- Si2TeS [P1], temperature: 900, bands: hse06, carriers: holes, doping: 19: phonons at Γ and the response to a field (r2SCAN+rVV10) ε_static as supplied to AMSET 10.2, effective phonon energy for polar optical scattering 15 meV